Simulation summary

At the RPBE against the same mixture level, BeMn in Pm-3m, no. 221 (compare: mixture) shows a RPBE formation energy with respect to the mixture of competing phases of 59 meV atom⁻¹.